Simulation summary

TM predicts that TiZr2Rh4Zn (R-3m) (remark: doubtful: it includes the strain energy of another functional's geometry) has a formation energy per atom of -0.73 eV per atom.
DFT (LDA) predicts that Al6MoO12 (R-3) (remark: doubtful: it includes the strain energy of another functional's geometry) has a formation energy per atom of -3.12 eV per atom.
MS2 gives SnPtS4 (C2/m) (remark: doubtful: it includes the strain energy of another functional's geometry) a formation energy per atom of -0.45 eV per atom.
DFT (PBEsol) predicts that Li3AgCl4 (R3m) has a formation energy per atom of -1.49 eV per atom.
DFT (r2SCAN) gives LiNbWO6 (P-421m) a formation energy per atom of -2.62 eV per atom.
DFT (PBEsol) gives CoCu3 (I4/mmm) a formation energy per atom of 0.18 eV per atom.
r²SCAN+rVV10 gives NbNi4 (R-3m) (remark: doubtful: it includes the strain energy of another functional's geometry) a formation energy per atom of 0.17 eV per atom.
OFR2 gives ScTaP2 (P4/mmm) a formation energy per atom of -1.04 eV per atom.
SCAN predicts that WC-type ZrTe has a formation energy per atom of -1.01 eV per atom.
hybrid DFT (HSE06) gives GaAl2Sb3 (P3m1) a formation energy per atom of -0.27 eV per atom.
hybrid DFT (HSE06) predicts that Sc2CoSnGe (C2/m) has a formation energy per atom of -0.58 eV per atom.
DFT (LDA) gives ordered HgAs0.75P1.25 (P1) (remark: doubtful: it includes the strain energy of another functional's geometry) a formation energy per atom of 0.04 eV per atom.
optB86b-vdW predicts that Sc5RuAg4 (P4/mmm) (remark: doubtful: it includes the strain energy of another functional's geometry) has a formation energy per atom of -0.38 eV per atom.
DFT (PBEsol) gives Be2CuAlTe4 (I-42m) a formation energy per atom of -0.30 eV per atom.
DFT (PBEsol) predicts that MnCo2InN (P4/mmm) has a formation energy per atom of -0.15 eV per atom.
SevenNet-l3i5 (machine-learned potential) gives ScAsO4 (P21/c) a formation energy per atom of -2.14 eV per atom.
DFT (r2SCAN) predicts that In2AlP3 (Cmcm) (remark: doubtful: it includes the strain energy of another functional's geometry) has a formation energy per atom of -0.16 eV per atom.
hybrid DFT (HSE06) gives FeCo3Ni2 (Amm2) (remark: doubtful: it includes the strain energy of another functional's geometry) a formation energy per atom of -0.02 eV per atom.
LAK gives Hf4MgN2Te (P-6m2) (remark: doubtful: it includes the strain energy of another functional's geometry) a formation energy per atom of -0.87 eV per atom.
MACE-MPA-0 (machine-learned potential) predicts that Ni3Cu (I4/mmm) has a formation energy per atom of 0.04 eV per atom.
SG4 gives Cd6HgSe7 (R3m) (remark: doubtful: it includes the strain energy of another functional's geometry) a formation energy per atom of -0.48 eV per atom.
MS2 predicts that YTaGe (I4/mmm) (remark: doubtful: it includes the strain energy of another functional's geometry) has a formation energy per atom of -0.63 eV per atom.
hybrid DFT (HSE06) predicts that Sc3Sb2Bi (P63/mmc) (remark: doubtful: it includes the strain energy of another functional's geometry) has a formation energy per atom of -1.05 eV per atom.
PET-OMAD-S (machine-learned potential) predicts that ordered ZnSi0.25Ge0.75As2 (C2) has a formation energy per atom of -0.10 eV per atom.
DFT (r2SCAN) predicts that AlGaNAs (Pmm2) (Pmm2 order with 44% unlike pairs) has a formation energy per atom of -0.49 eV per atom.
DFT (r2SCAN) gives PdRh3Ni4As2P2 (P1) a formation energy per atom of -0.53 eV per atom.
PET-OMat-S (machine-learned potential) gives RuCo2Ni (Cm) a formation energy per atom of 0.13 eV per atom.
PET-OMat-S (machine-learned potential) predicts that CoPtNi2Ag4 (I4mm) has a formation energy per atom of 0.26 eV per atom.
DFT (LDA) predicts that Ag7In (Fmmm) (remark: doubtful: it includes the strain energy of another functional's geometry) has a formation energy per atom of -0.01 eV per atom.
DFT (r2SCAN) gives ordered CdSn0.5Ge0.5PAs (C2) a formation energy per atom of -0.17 eV per atom.
DFT (PBEsol) predicts that ZrCo3Ge4 (Pm) has a formation energy per atom of -0.30 eV per atom.
DFT (LDA) predicts that ZrMo2Se8 (C2/m) (remark: doubtful: it includes the strain energy of another functional's geometry) has a formation energy per atom of -0.34 eV per atom.